Task: estimate the r2SCAN+rVV10 result for the (3 1 1) facet of cubic LaInSe₂ (No. 227).
Answer: surface energy 0.55 J m-2

Task: estimate the DFT (r2SCAN) result for the (011̄2) facet of rhombohedral MgZn₄InAlO₈ (No. 160).
Answer: surface energy 1.42 J m-2